Simulation summary

Compound & Case & Theory & Remark & Harmonic wavenumber [cm-1] \\
\hline
α-cristobalite SiO2(101) with a single-silanol density of 4.9 nm⁻² & loss peak (mostly the O-H stretch of hydrogen-bonded OH bonded to Si) in the infrared difference spectrum (after less before, reacting groups only, field normal to the surface, 20 cm-1 line width) of the step O-Hf(OMe)3* → O-HfH(OMe)2* + H2C=O (earlier: Hf(OMe)4 monomer binds at O-H and loses OMe as MeOH), cell area 1.6 nm² & r2SCAN+rVV10 & such values missed their lab check in r2SCAN+rVV10; the product may have lower forms & 3384 \\